First-principles data

- monoclinic hafnium dioxide in P2₁/c, Zr–H defect pair (Zr_Hf–Hᵢ), net spin 1 μB at charge 0 and 0 μB at charge -1, in a metastable form at charge 0: DFT (r2SCAN) (remark: one charge is never the lowest (negative U); the host also self-traps holes; such energies were too low in their lab check) vertical emission energy for radiative capture of a hole by the defect in charge state -1 0.45 eV, vertical photoionization energy for hole emission from charge state 0 3.84 eV